Calculations on SiC (polytype 4H, P63mc) with 7.6×10²⁰ cm⁻³ of Ga impurities at 1.56% occupancy of the C sublattice (neutral impurity under periodic boundary conditions, hexagonal-layer site surrounded by 4 Si, site-symmetry group 3m, cell held at the undoped r2SCAN lattice, without spin-orbit coupling) with LAK on r²SCAN geometries (remark: not checked against measurements; another form is close in energy, and other methods may prefer it) yield a computed mean energy of the second-lowest minority-spin impurity band in the gap (above the valence band edge) of 1.34 eV, a computed bottom of the second-lowest minority-spin impurity band in the gap (above the valence band edge) of 1.09 eV, a computed top of the second-lowest minority-spin impurity band in the gap (above the valence band edge) of 1.55 eV, a filling of the second-lowest minority-spin impurity band in the gap of 50 %, a share on Ga of the second-lowest minority-spin impurity band in the gap of 31 % and a fraction of the second-lowest minority-spin in-gap impurity band localized on the neighbors of Ga of 27 %.
Calculations on bond cleavage in O2* to give 2 O* at the PtSi(011) surface terminated by Si atoms (Miller indices for b < a < c) with optB88-vdW//rev-vdW-DF2 (remark: the same calculation in rev-vdW-DF2 missed its lab check; it probably has a faster way to split; no saddle, as the path falls straight to the products; a reactant or product has no intact minimum) yield an E_max(proposed path) − E(gas-phase reactant) of -2.84 eV.
With ωB97M-V//ωB97X-D3(BJ), we obtain for the gas-phase dissociation InCl3(OMe2) → InCl2(OMe2) + Cl (remark: not checked against measurements) an energy required to break the bond at T = 0 K of 3.99 eV.
Calculations on atomic fluorine overlayer on the ruthenium (0001) surface (surface cell area 1.02 nm²) with optB88-vdW//rev-vdW-DF2 (remark: a forced packing, past saturation) yield an E_f per adsorbate at 23.6 nm⁻² (average, referenced to F2(g)) of -1.56 eV.